Computed values

[DFT-r2SCAN] Cs4ZnO3 (space group P21/c): modulus of elasticity in shear = 9 GPa, Young's modulus E = 24 GPa
[the study of a defect (r2SCAN, against HSE06's band edges, with one trapped carrier's self-interaction removed)] AgMoO2(PO4) (space group P2_1/c), Ta(Mo) defect: E_f(defect) at EF = (EV + EC)/2 for the most favorable chemical potentials = 1.61 eV
[DFT-r2SCAN] Cd2GeSiP4 (space group I-4): net spin moment = 0.00 μ_B/atom
[r2SCAN+U] Ag2NiGeO4 (space group P2/m), (010) surface: surface energy per unit area = 0.97 J/m^2